Relaxed structures from a DFT study of an adlayer of NiCp on Ni/Si-terminated NiSi(010) (axes b < a < c)

They can include metastable forms and reference structures, such as a clean host or a free molecule. Learned potentials proposed many of the starting structures, and made any amorphous part.

A slab (C20H20Ni64Si60), relaxed in rev-vdW-DF2 with the first 48 atoms held:
164
Lattice="15.2252 0 0 -4.7476 11.3801 0 0 0 27.5" pbc="T T F"
Ni 6.304 1.151 6
Ni 13.917 1.151 6
Ni 0.941 2.584 6
Ni 8.554 2.584 6
Si 3.21 2.788 6
Si 10.822 2.788 6
Si -1.292 3.429 6
Si 6.32 3.429 6
Ni 2.184 4.944 6
Ni 9.797 4.944 6
Ni 4.434 6.378 6
Ni 12.046 6.378 6
Si -0.91 6.582 6
Si 6.702 6.582 6
Si 2.2 7.222 6
Si 9.813 7.222 6
Ni -1.936 8.738 6
Ni 5.677 8.738 6
Ni 0.314 10.171 6
Ni 7.926 10.171 6
Si 2.582 10.375 6
Si 10.195 10.375 6
Si -1.92 11.015 6
Si 5.693 11.015 6
Si 4.785 0.365 7.682
Si 12.397 0.365 7.682
Si 0.283 1.005 7.682
Si 7.895 1.005 7.682
Ni 2.552 1.209 7.682
Ni 10.164 1.209 7.682
Ni 4.801 2.643 7.682
Ni 12.414 2.643 7.682
Si 0.665 4.158 7.682
Si 8.277 4.158 7.682
Si 3.775 4.798 7.682
Si 11.388 4.798 7.682
Ni -1.569 5.003 7.682
Ni 6.044 5.003 7.682
Ni 0.681 6.436 7.682
Ni 8.294 6.436 7.682
Si 4.157 7.952 7.682
Si 11.77 7.952 7.682
Si -0.345 8.592 7.682
Si 7.268 8.592 7.682
Ni 1.924 8.796 7.682
Ni 9.537 8.796 7.682
Ni -3.439 10.229 7.682
Ni 4.174 10.229 7.682
Ni 13.936 1.125 9.342
Si 10.785 2.837 9.285
Si -1.216 3.41 9.307
Ni 4.463 6.347 9.331
Si -0.968 6.605 9.291
Si 2.247 7.179 9.295
Si 2.493 10.404 9.269
Si 5.757 10.95 9.289
Ni 6.252 1.154 9.386
Ni 0.973 2.56 9.372
Ni 8.53 2.587 9.354
Si 3.253 2.78 9.421
Si 6.294 3.417 9.366
Ni 2.22 4.902 9.403
Ni 9.766 4.956 9.355
Ni 12.007 6.397 9.38
Si 6.732 6.545 9.377
Si 9.772 7.233 9.39
Ni 5.696 8.671 9.389
Ni -1.98 8.754 9.356
Ni 7.949 10.136 9.39
Ni 0.244 10.2 9.371
Si 10.224 10.35 9.402
Si -1.978 11.036 9.393
Ni 4.137 10.195 10.799
Si 7.942 0.939 10.946
Ni 10.194 1.204 10.86
Ni 12.44 2.674 10.859
Ni 0.676 6.433 10.879
Ni 1.919 8.78 10.898
Si 12.347 0.413 10.98
Si 11.425 4.766 10.978
Ni -1.527 4.994 10.957
Si 4.044 7.888 11.021
Si -0.338 8.589 10.967
Si 0.252 1.038 11.093
Ni 2.547 1.199 11.11
Si 8.346 4.141 11.097
Si 0.681 4.159 11.051
Ni 6.118 4.956 11.057
Si 3.842 5.069 11.141
Ni 8.263 6.423 11.14
Si 11.775 7.994 11.108
Si 7.27 8.555 11.104
Ni 9.52 8.772 11.12
Si 4.756 0.327 11.16
Ni 4.778 2.618 11.17
Ni -3.469 10.272 11.172
Ni 5.521 8.777 12.425
Ni 12.085 6.29 12.524
Ni 6.415 0.974 12.583
Ni 13.746 1.211 12.569
Ni 8.701 2.405 12.553
Ni 0.822 2.606 12.639
Si 10.979 2.805 12.63
Si 6.574 3.203 12.578
Ni 9.893 4.835 12.583
Ni 2.166 5.002 12.567
Si -0.903 6.625 12.575
Ni -1.868 8.712 12.599
Ni 0.398 9.996 12.642
Ni 7.692 10.247 12.556
Si 2.704 10.316 12.626
Si 9.951 10.506 12.65
Si -1.305 3.484 12.677
Si 6.426 6.641 12.669
Si 9.943 7.082 12.681
Si 5.458 11.068 12.651
Si 1.769 7.364 12.776
Si 3.085 2.794 12.851
Si -1.798 10.985 12.851
Ni 4.01 6.752 13.006
Ni 4.743 4.316 13.152
Ni 8.531 0.286 14.11
Ni 2.252 1.258 14.234
Ni 0.054 7.814 14.202
C 6.431 6.305 14.588
C 6.009 4.881 14.835
C 5.145 7.088 14.815
H 5.139 8.163 15.001
H 6.725 4.118 15.139
C 4.626 4.834 15.129
C 4.095 6.199 15.09
H 7.318 6.642 15.143
H -0.372 2.048 15.326
H 8.852 2.94 15.358
H 3.114 6.467 15.474
H 10.842 1.137 15.582
C 0.621 1.707 15.604
C 8.724 1.881 15.572
H 4.122 4.011 15.632
C 9.78 0.931 15.703
H -2.247 8.87 15.657
H -4.352 10.863 15.662
C 1.025 0.362 15.783
C 7.488 1.2 15.806
H 6.493 1.64 15.769
H 1.759 3.633 15.79
H -1.775 6.228 15.812
C -1.272 8.411 15.803
C 1.756 2.547 15.859
C -1.025 7.013 15.885
C -0.014 9.09 15.913
H 0.142 10.164 15.864
C 4.451 11.043 16.021
C 0.38 6.817 16.051
C 1.003 8.104 16.081
C 3.035 11.216 16.088
C 2.41 0.364 16.153
C 2.857 1.715 16.222
H 0.876 5.856 16.161
H 2.066 8.297 16.206
H 4.999 10.123 16.213
H 2.309 10.445 16.32
H -1.751 10.873 16.416
H 3.854 2.038 16.512

A slab (C25H25Ni65Si60), relaxed in rev-vdW-DF2 with the first 48 atoms held:
175
Lattice="15.2252 0 0 -4.7476 11.3801 0 0 0 27.5" pbc="T T F"
Ni 6.304 1.151 6
Ni 13.917 1.151 6
Ni 0.941 2.584 6
Ni 8.554 2.584 6
Si 3.21 2.788 6
Si 10.822 2.788 6
Si -1.292 3.429 6
Si 6.32 3.429 6
Ni 2.184 4.944 6
Ni 9.797 4.944 6
Ni 4.434 6.378 6
Ni 12.046 6.378 6
Si -0.91 6.582 6
Si 6.702 6.582 6
Si 2.2 7.222 6
Si 9.813 7.222 6
Ni -1.936 8.738 6
Ni 5.677 8.738 6
Ni 0.314 10.171 6
Ni 7.926 10.171 6
Si 2.582 10.375 6
Si 10.195 10.375 6
Si -1.92 11.015 6
Si 5.693 11.015 6
Si 4.785 0.365 7.682
Si 12.397 0.365 7.682
Si 0.283 1.005 7.682
Si 7.895 1.005 7.682
Ni 2.552 1.209 7.682
Ni 10.164 1.209 7.682
Ni 4.801 2.643 7.682
Ni 12.414 2.643 7.682
Si 0.665 4.158 7.682
Si 8.277 4.158 7.682
Si 3.775 4.798 7.682
Si 11.388 4.798 7.682
Ni -1.569 5.003 7.682
Ni 6.044 5.003 7.682
Ni 0.681 6.436 7.682
Ni 8.294 6.436 7.682
Si 4.157 7.952 7.682
Si 11.77 7.952 7.682
Si -0.345 8.592 7.682
Si 7.268 8.592 7.682
Ni 1.924 8.796 7.682
Ni 9.537 8.796 7.682
Ni -3.439 10.229 7.682
Ni 4.174 10.229 7.682
Si 10.818 2.846 9.329
Ni 4.464 6.345 9.328
Si -0.973 6.58 9.308
Si 2.248 7.194 9.298
Si 2.501 10.393 9.263
Si 5.761 10.927 9.268
Ni 13.935 1.147 9.351
Ni 6.244 1.156 9.353
Ni 0.961 2.577 9.38
Ni 8.543 2.586 9.35
Si 3.25 2.801 9.401
Si -1.258 3.44 9.353
Si 6.303 3.418 9.361
Ni 2.215 4.915 9.392
Ni 9.777 4.956 9.378
Ni 11.997 6.393 9.405
Si 6.735 6.535 9.382
Si 9.769 7.23 9.386
Ni -1.98 8.737 9.36
Ni 5.696 8.661 9.388
Ni 7.955 10.134 9.4
Ni 0.259 10.189 9.357
Si 10.226 10.35 9.406
Si -1.959 11.013 9.365
Ni 10.148 1.154 10.829
Ni 4.139 10.2 10.813
Si 7.887 0.907 10.91
Ni 0.692 6.443 10.878
Ni 1.938 8.792 10.923
Si 12.342 0.426 10.976
Ni 2.58 1.201 11.034
Ni 12.446 2.7 10.962
Si 0.705 4.177 11.049
Si 4.054 7.889 11.012
Si -0.317 8.609 10.957
Si 4.763 0.336 11.133
Si 0.283 0.995 11.057
Ni 4.779 2.63 11.147
Si 8.363 4.121 11.112
Si 11.403 4.831 11.076
Ni -1.513 5.024 11.061
Ni 6.119 4.953 11.059
Si 3.841 5.061 11.131
Si 11.776 7.994 11.123
Si 7.266 8.546 11.102
Ni 9.512 8.771 11.123
Ni 8.259 6.399 11.168
Ni -3.441 10.268 11.159
Ni 5.529 8.765 12.424
Ni 8.579 2.332 12.544
Si 10.77 2.559 12.536
Ni 7.712 10.246 12.536
Ni 6.392 0.965 12.594
Ni 13.804 1.158 12.553
Ni 0.964 2.538 12.57
Si 6.531 3.203 12.572
Ni 2.189 4.974 12.582
Si -0.811 6.714 12.625
Si 9.885 7.091 12.65
Ni -1.837 8.765 12.584
Ni 0.403 10.038 12.637
Si 9.988 10.465 12.65
Si -1.049 3.391 12.704
Ni 9.825 4.762 12.748
Ni 12.167 6.424 12.686
Si 6.425 6.638 12.682
Si 2.722 10.339 12.668
Si 5.469 11.036 12.672
Si 1.792 7.342 12.764
Si -1.791 11.044 12.846
Si 3.172 2.727 12.886
Ni 4.007 6.752 12.992
Ni 12.183 4.068 13.242
Ni 4.74 4.335 13.157
Ni 8.584 0.258 14.18
Ni 0.161 7.905 14.243
Ni 2.282 1.258 14.305
C 6.369 6.346 14.612
C 11.562 6.948 14.593
C 10.058 7.034 14.576
C 9.624 5.598 14.726
C 11.965 5.585 14.841
C 5.069 7.118 14.8
C 10.758 4.781 14.945
C 5.957 4.915 14.858
H -3.057 7.809 14.866
H 8.614 5.307 14.997
H 5.054 8.191 14.998
C 4.57 4.859 15.124
C 4.027 6.214 15.067
H -0.484 1.295 15.234
H 6.664 4.148 15.176
H 7.208 6.716 15.217
H 9.582 7.795 15.21
H 8.666 2.979 15.268
H 12.915 5.305 15.295
H 10.88 1.416 15.445
H 10.724 3.788 15.39
H 3.04 6.466 15.437
H 0.598 10.46 15.474
C 0.542 1.279 15.592
C 8.69 1.933 15.556
H 4.055 4.031 15.604
C 9.857 1.116 15.662
H 1.052 3.461 15.741
C 0.41 9.417 15.717
H -3.77 10.474 15.72
C 1.321 0.12 15.84
H 2.467 8.525 15.77
C 7.56 1.139 15.92
H 6.523 1.471 15.941
C 1.358 2.423 15.859
C 1.395 8.396 15.882
C -0.873 8.82 15.939
H -1.828 9.329 15.889
C 4.698 11.196 16.091
C 0.719 7.174 16.191
C -0.678 7.447 16.237
C 2.619 0.544 16.291
C 2.629 1.962 16.321
H 5.358 10.355 16.289
C 3.282 11.22 16.258
H 1.178 6.21 16.398
H -1.457 6.736 16.489
H 2.672 10.404 16.626
H -1.314 11.286 16.616
H 3.458 2.57 16.671

A slab (C25H25Ni65Si60), relaxed in rev-vdW-DF2 with the first 48 atoms held:
175
Lattice="15.2252 0 0 -4.7476 11.3801 0 0 0 27.5" pbc="T T F"
Ni 6.304 1.151 6
Ni 13.917 1.151 6
Ni 0.941 2.584 6
Ni 8.554 2.584 6
Si 3.21 2.788 6
Si 10.822 2.788 6
Si -1.292 3.429 6
Si 6.32 3.429 6
Ni 2.184 4.944 6
Ni 9.797 4.944 6
Ni 4.434 6.378 6
Ni 12.046 6.378 6
Si -0.91 6.582 6
Si 6.702 6.582 6
Si 2.2 7.222 6
Si 9.813 7.222 6
Ni -1.936 8.738 6
Ni 5.677 8.738 6
Ni 0.314 10.171 6
Ni 7.926 10.171 6
Si 2.582 10.375 6
Si 10.195 10.375 6
Si -1.92 11.015 6
Si 5.693 11.015 6
Si 4.785 0.365 7.682
Si 12.397 0.365 7.682
Si 0.283 1.005 7.682
Si 7.895 1.005 7.682
Ni 2.552 1.209 7.682
Ni 10.164 1.209 7.682
Ni 4.801 2.643 7.682
Ni 12.414 2.643 7.682
Si 0.665 4.158 7.682
Si 8.277 4.158 7.682
Si 3.775 4.798 7.682
Si 11.388 4.798 7.682
Ni -1.569 5.003 7.682
Ni 6.044 5.003 7.682
Ni 0.681 6.436 7.682
Ni 8.294 6.436 7.682
Si 4.157 7.952 7.682
Si 11.77 7.952 7.682
Si -0.345 8.592 7.682
Si 7.268 8.592 7.682
Ni 1.924 8.796 7.682
Ni 9.537 8.796 7.682
Ni -3.439 10.229 7.682
Ni 4.174 10.229 7.682
Si 10.821 2.821 9.334
Si -1.277 3.382 9.315
Si -0.911 6.617 9.334
Si 2.214 7.173 9.311
Ni 0.302 10.174 9.327
Si 10.178 10.346 9.349
Si 2.584 10.409 9.332
Si 5.694 10.944 9.321
Si -1.917 10.989 9.326
Ni 13.906 1.123 9.362
Ni 6.29 1.161 9.372
Ni 0.951 2.589 9.37
Ni 8.539 2.595 9.379
Si 3.231 2.819 9.372
Si 6.306 3.441 9.376
Ni 2.19 4.93 9.401
Ni 9.786 4.946 9.363
Ni 4.44 6.365 9.356
Ni 12.033 6.377 9.356
Si 6.715 6.546 9.381
Si 9.801 7.214 9.365
Ni -1.962 8.721 9.353
Ni 5.67 8.685 9.403
Ni 7.917 10.143 9.37
Ni 10.18 1.193 10.877
Ni -1.548 5.006 10.886
Ni 1.892 8.798 10.852
Si 4.745 0.367 11.023
Si 12.349 0.379 11.019
Si 7.929 0.932 10.993
Si 0.316 0.971 10.98
Ni 2.564 1.201 10.977
Ni 12.411 2.664 11.021
Si 0.657 4.213 11.043
Si 11.421 4.769 11.02
Si -0.357 8.575 11.008
Ni -3.447 10.219 11.021
Ni 4.783 2.655 11.079
Si 8.333 4.19 11.072
Si 3.81 4.958 11.115
Ni 6.08 5.005 11.103
Ni 8.301 6.444 11.113
Ni 0.66 6.474 11.061
Si 4.068 7.934 11.072
Si 11.761 7.926 11.073
Si 7.294 8.567 11.061
Ni 9.555 8.76 11.054
Ni 4.142 10.229 11.062
Ni 6.33 0.978 12.509
Ni 13.903 1.177 12.463
Ni 8.636 2.475 12.494
Ni 0.861 2.554 12.494
Ni 5.635 8.755 12.494
Ni 0.262 10.126 12.55
Si 6.555 3.197 12.551
Ni 9.868 4.856 12.593
Ni 2.159 4.985 12.596
Ni 12.054 6.288 12.595
Ni -1.928 8.656 12.555
Ni 7.877 10.157 12.562
Si 10.134 10.511 12.596
Si -1.863 10.946 12.636
Si 3.044 2.745 12.7
Si 10.878 2.759 12.733
Si -1.24 3.488 12.656
Si 6.605 6.65 12.699
Si 2.083 7.38 12.735
Si 2.538 10.263 12.726
Si 5.759 11.062 12.687
Si -0.919 6.553 12.757
Si 9.926 7.153 12.753
Ni 4.239 6.57 12.878
Ni 4.701 4.148 13.198
Ni 9.57 8.966 14.064
Ni 10.065 1.281 14.208
Ni -1.66 5.027 14.227
Ni 1.596 8.946 14.278
C 6.574 6.13 14.58
C 6.144 4.704 14.804
C 5.29 6.912 14.787
H 5.265 7.99 14.959
H 6.86 3.936 15.096
C 4.766 4.666 15.144
C 4.241 6.021 15.053
H 7.368 1.323 15.211
H 13.078 2.396 15.157
H 7.448 6.443 15.166
H -0.931 7.952 15.243
H 3.988 10.372 15.22
H 11.073 4.201 15.385
H 3.245 6.302 15.377
H -4.074 10.97 15.442
C 8.396 1.188 15.539
C 13.18 3.424 15.499
C 4.373 11.339 15.528
C 12.113 4.369 15.646
H -3.341 8.381 15.594
C -0.006 8.402 15.591
C 10.485 10.124 15.6
H -0.474 10.591 15.596
H 4.268 3.857 15.68
C 10.872 8.76 15.698
H 8.476 11.11 15.707
C 0.237 9.789 15.775
C 9.06 10.195 15.764
C -0.831 4.052 15.938
H 1.322 6.62 15.873
C 1.198 7.699 15.914
C 9.682 7.984 15.919
C 10.441 0.218 16.022
C 9.276 2.204 16.009
H 0.154 3.591 15.951
C 8.567 8.881 15.979
H 9.03 3.258 16.127
H 9.647 6.905 16.058
H 7.53 8.602 16.148
C 12.668 5.572 16.152
C 1.577 9.945 16.228
H 6.466 10.851 16.166
C 10.532 1.6 16.324
C -1.156 5.371 16.343
C 2.18 8.657 16.314
H 12.12 6.476 16.394
H 2.05 10.885 16.486
H 11.394 2.108 16.742
H 3.19 8.443 16.658
H -0.475 6.1 16.766

A slab (C25H25Ni65Si60), relaxed in rev-vdW-DF2 with the first 48 atoms held:
175
Lattice="15.2252 0 0 -4.7476 11.3801 0 0 0 27.5" pbc="T T F"
Ni 6.304 1.151 6
Ni 13.917 1.151 6
Ni 0.941 2.584 6
Ni 8.554 2.584 6
Si 3.21 2.788 6
Si 10.822 2.788 6
Si -1.292 3.429 6
Si 6.32 3.429 6
Ni 2.184 4.944 6
Ni 9.797 4.944 6
Ni 4.434 6.378 6
Ni 12.046 6.378 6
Si -0.91 6.582 6
Si 6.702 6.582 6
Si 2.2 7.222 6
Si 9.813 7.222 6
Ni -1.936 8.738 6
Ni 5.677 8.738 6
Ni 0.314 10.171 6
Ni 7.926 10.171 6
Si 2.582 10.375 6
Si 10.195 10.375 6
Si -1.92 11.015 6
Si 5.693 11.015 6
Si 4.785 0.365 7.682
Si 12.397 0.365 7.682
Si 0.283 1.005 7.682
Si 7.895 1.005 7.682
Ni 2.552 1.209 7.682
Ni 10.164 1.209 7.682
Ni 4.801 2.643 7.682
Ni 12.414 2.643 7.682
Si 0.665 4.158 7.682
Si 8.277 4.158 7.682
Si 3.775 4.798 7.682
Si 11.388 4.798 7.682
Ni -1.569 5.003 7.682
Ni 6.044 5.003 7.682
Ni 0.681 6.436 7.682
Ni 8.294 6.436 7.682
Si 4.157 7.952 7.682
Si 11.77 7.952 7.682
Si -0.345 8.592 7.682
Si 7.268 8.592 7.682
Ni 1.924 8.796 7.682
Ni 9.537 8.796 7.682
Ni -3.439 10.229 7.682
Ni 4.174 10.229 7.682
Ni 13.937 1.128 9.343
Si 10.772 2.814 9.281
Si -1.218 3.422 9.32
Ni 4.46 6.35 9.332
Si -0.961 6.6 9.291
Si 2.243 7.193 9.308
Si 2.5 10.395 9.277
Si 5.753 10.975 9.31
Ni 6.257 1.153 9.385
Ni 0.962 2.57 9.394
Ni 8.53 2.585 9.368
Si 3.246 2.8 9.411
Si 6.293 3.416 9.369
Ni 2.21 4.911 9.404
Ni 9.77 4.943 9.351
Ni 12.018 6.388 9.361
Si 6.732 6.543 9.379
Si 9.79 7.209 9.359
Ni -1.975 8.741 9.363
Ni 5.696 8.678 9.387
Ni 7.947 10.141 9.375
Ni 0.252 10.194 9.37
Si 10.227 10.362 9.387
Si -1.967 11.02 9.374
Ni 12.427 2.661 10.839
Ni 4.148 10.199 10.813
Ni 0.673 6.436 10.881
Ni 1.923 8.787 10.941
Si 12.358 0.398 10.98
Si 7.948 0.945 10.95
Ni 10.212 1.203 10.951
Si 11.438 4.801 10.978
Ni -1.517 5.007 10.986
Si 4.049 7.889 11.024
Si -0.338 8.598 10.983
Ni 9.532 8.762 11.037
Si 4.741 0.343 11.145
Si 0.275 0.999 11.079
Ni 2.544 1.217 11.061
Si 8.365 4.145 11.122
Si 0.653 4.173 11.07
Si 3.831 5.049 11.134
Ni 6.111 4.96 11.056
Ni 8.29 6.418 11.133
Si 11.792 7.959 11.122
Si 7.292 8.543 11.071
Ni -3.444 10.25 11.143
Ni 4.757 2.627 11.166
Ni 5.56 8.745 12.405
Ni 13.804 1.129 12.531
Ni 7.723 10.217 12.54
Ni 6.403 0.991 12.57
Ni 8.671 2.418 12.58
Ni 0.746 2.613 12.634
Si 10.941 2.848 12.607
Si 6.554 3.213 12.564
Ni 9.916 4.895 12.612
Ni 2.159 4.976 12.573
Ni 12.106 6.288 12.613
Si -0.869 6.678 12.629
Ni -1.87 8.739 12.612
Ni 0.36 10.053 12.638
Si 2.68 10.339 12.619
Si 13.721 3.423 12.715
Si 6.466 6.631 12.655
Si 9.95 7.16 12.687
Si 9.998 10.404 12.652
Si 5.462 11.002 12.676
Si 1.8 7.306 12.755
Si -1.842 11.031 12.84
Si 3.03 2.753 12.877
Ni 4.043 6.719 12.988
Ni 4.71 4.278 13.149
Ni 8.528 0.251 14.122
Ni 12.029 4.104 14.145
Ni 0.158 7.92 14.213
Ni 2.167 1.244 14.273
C 6.472 6.27 14.567
C 6.041 4.849 14.811
C 5.194 7.063 14.801
H 5.197 8.138 14.984
H 8.91 2.97 15.112
H 6.751 4.079 15.112
C 4.66 4.814 15.115
C 4.14 6.18 15.079
H 7.364 6.6 15.119
H 12.32 6.832 15.111
H 14.612 1.056 15.155
H 0.616 10.608 15.168
H 10.924 1.171 15.306
C 8.808 1.932 15.421
H -0.871 5.068 15.399
C 12.23 5.795 15.426
C 9.878 0.987 15.542
C 0.402 1.147 15.534
H 3.162 6.453 15.462
H 2.54 8.726 15.5
C 0.463 9.582 15.497
H 0.717 3.372 15.626
H 4.152 3.991 15.61
C -1.919 4.865 15.604
C 1.479 8.593 15.698
H -3.721 10.397 15.738
C 1.278 0.071 15.831
C 1.108 2.368 15.77
C 11.022 5.141 15.827
H 10.03 5.586 15.819
H -1.76 9.468 15.827
C 7.607 1.287 15.852
H 6.613 1.73 15.881
C -0.788 8.993 15.877
C 4.582 11.145 16.045
C 12.756 3.645 16.108
C 0.851 7.411 16.201
C 3.187 11.345 16.25
C 2.524 0.623 16.29
C 2.407 2.036 16.267
C 11.353 3.831 16.259
C -0.54 7.676 16.329
H 5.146 10.243 16.272
H 13.317 2.752 16.372
H 1.344 6.485 16.491
H 3.387 0.068 16.645
H 3.162 2.734 16.612
H 10.658 3.099 16.655
H -1.281 6.991 16.723
H 2.494 10.62 16.661

A slab (C25H25Ni65Si60), relaxed in rev-vdW-DF2 with the first 48 atoms held:
175
Lattice="15.2252 0 0 -4.7476 11.3801 0 0 0 27.5" pbc="T T F"
Ni 6.304 1.151 6
Ni 13.917 1.151 6
Ni 0.941 2.584 6
Ni 8.554 2.584 6
Si 3.21 2.788 6
Si 10.822 2.788 6
Si -1.292 3.429 6
Si 6.32 3.429 6
Ni 2.184 4.944 6
Ni 9.797 4.944 6
Ni 4.434 6.378 6
Ni 12.046 6.378 6
Si -0.91 6.582 6
Si 6.702 6.582 6
Si 2.2 7.222 6
Si 9.813 7.222 6
Ni -1.936 8.738 6
Ni 5.677 8.738 6
Ni 0.314 10.171 6
Ni 7.926 10.171 6
Si 2.582 10.375 6
Si 10.195 10.375 6
Si -1.92 11.015 6
Si 5.693 11.015 6
Si 4.785 0.365 7.682
Si 12.397 0.365 7.682
Si 0.283 1.005 7.682
Si 7.895 1.005 7.682
Ni 2.552 1.209 7.682
Ni 10.164 1.209 7.682
Ni 4.801 2.643 7.682
Ni 12.414 2.643 7.682
Si 0.665 4.158 7.682
Si 8.277 4.158 7.682
Si 3.775 4.798 7.682
Si 11.388 4.798 7.682
Ni -1.569 5.003 7.682
Ni 6.044 5.003 7.682
Ni 0.681 6.436 7.682
Ni 8.294 6.436 7.682
Si 4.157 7.952 7.682
Si 11.77 7.952 7.682
Si -0.345 8.592 7.682
Si 7.268 8.592 7.682
Ni 1.924 8.796 7.682
Ni 9.537 8.796 7.682
Ni -3.439 10.229 7.682
Ni 4.174 10.229 7.682
Si 10.788 2.788 9.325
Si -1.266 3.439 9.348
Si 6.306 3.376 9.323
Ni 12.053 6.361 9.338
Si -0.927 6.583 9.343
Si 6.662 6.628 9.298
Si 9.835 7.21 9.329
Ni 7.911 10.17 9.346
Si 10.161 10.394 9.305
Ni 6.297 1.114 9.377
Ni 13.92 1.149 9.366
Ni 0.94 2.57 9.378
Ni 8.536 2.565 9.363
Si 3.207 2.746 9.398
Ni 2.178 4.933 9.359
Ni 9.793 4.936 9.363
Ni 4.397 6.385 9.368
Si 2.19 7.227 9.364
Ni -1.926 8.739 9.363
Ni 5.648 8.743 9.378
Ni 0.307 10.158 9.382
Si 2.57 10.352 9.352
Si -1.881 11.044 9.38
Si 5.679 11.019 9.363
Ni 12.416 2.656 10.918
Ni 6.025 5.021 10.879
Ni 8.267 6.455 10.945
Ni -3.449 10.226 10.909
Si 12.39 0.389 11.015
Ni 10.19 1.219 11.043
Si 0.626 4.178 11.019
Si 8.213 4.202 10.969
Si 3.769 4.774 11.039
Si 11.441 4.773 11.007
Ni 0.656 6.455 10.986
Si 11.765 7.949 10.996
Si 7.319 8.576 11.002
Ni 9.574 8.805 10.986
Ni 4.151 10.218 11.038
Si 4.828 0.373 11.09
Si 0.292 0.957 11.066
Si 7.925 0.998 11.056
Ni 2.558 1.17 11.145
Ni 4.818 2.679 11.067
Ni -1.537 4.994 11.078
Si 4.111 7.941 11.077
Si -0.377 8.601 11.11
Ni 1.893 8.774 11.104
Ni 9.772 4.933 12.448
Ni 0.809 2.594 12.544
Ni 8.575 2.647 12.48
Ni 12.018 6.34 12.545
Ni 5.698 8.693 12.492
Ni 7.928 10.137 12.514
Ni 13.871 1.11 12.573
Ni 2.113 4.923 12.561
Ni 4.406 6.319 12.592
Si 6.675 6.623 12.616
Si 9.883 7.175 12.572
Ni -2.042 8.635 12.615
Si 2.484 10.455 12.593
Si 5.793 10.938 12.59
Ni 6.402 1.339 12.682
Si 3.061 2.936 12.715
Si 10.844 2.892 12.685
Si 6.449 3.625 12.729
Si -0.917 6.636 12.744
Si 2.242 7.17 12.727
Ni 0.194 10.15 12.711
Si 10.191 10.41 12.712
Si -1.363 3.396 12.773
Si -2.206 10.849 12.858
Ni 4.068 1.054 13.203
Ni 12.422 2.465 14.209
Ni 6.165 5.238 14.247
Ni 0.784 6.277 14.178
Ni -3.565 9.819 14.289
C 7.037 0.761 14.544
C 2.496 10.649 14.516
C 1.112 10.09 14.685
C 5.641 1.046 14.79
H 7.842 1.434 14.845
H 0.917 9.038 14.886
C 0.196 11.148 14.897
H 3.314 10.221 15.113
H 10.07 1.189 15.264
H 5.294 1.964 15.263
H 0.331 3.656 15.318
H -0.794 11.027 15.33
H 7.604 11.166 15.299
H 9.662 8.006 15.393
C 12.254 0.828 15.592
C 11.044 1.576 15.554
C 0.521 4.689 15.598
H 8.642 5.568 15.646
H -2.976 7.261 15.572
H 2.754 4.778 15.68
H -1.537 5.584 15.663
H 6.864 7.619 15.708
C 10.497 8.644 15.673
C 1.799 5.282 15.793
C 7.571 5.486 15.818
C -0.463 5.71 15.769
C 6.633 6.564 15.843
C -3.37 8.252 15.775
C 13.295 1.705 16.022
C 11.331 2.917 15.983
C 6.842 4.277 16.011
C 10.414 10.037 15.994
H 9.501 10.62 16.026
H 14.346 1.451 16.141
H 7.27 3.279 16.058
H 10.611 3.728 16.074
C 5.33 6.02 16.073
H 4.412 6.594 16.141
C 1.607 6.664 16.119
C 0.21 6.928 16.112
C 5.455 4.609 16.177
C -2.611 9.399 16.172
C 12.717 2.985 16.284
H 2.386 7.39 16.338
C -3.504 10.502 16.319
H 4.653 3.904 16.382
H -0.269 7.87 16.352
H -1.545 9.418 16.368
H 1.512 0.132 16.62
H 13.249 3.845 16.674
